Simulation summary

According to r2SCAN+rVV10, a neutral Te atom on Ge's site in clean Ge(001)-2×1 at an in-plane strain of −3.0% (slab model with a 1.20 nm² lateral cell) (remark: includes a rearrangement of the surface) has a ⟨d(Te–host)⟩ for the bonds of Te in the top atomic layer of 2.71 Å and a mean host–Te bond length for substitutional Te in the fourth atomic layer under a dimer row of 2.63 Å.